Computed values

With r²SCAN, we obtain for the (40-3) surface of CdBe3Se4 (cadmium beryllium selenide) in P21 an IP of 6.23 eV.
With r²SCAN+U, we obtain for the (110) surface of Ni-diopside (CaNiSi2O6) an IP of 7.24 eV.